First-principles data

Task: estimate the r2SCAN meta-GGA result for a (100)-oriented surface of Ta2FeB2 [P4/mbm, tetragonal] (terminated by Fe over B).
Answer: electron work function 4.34 eV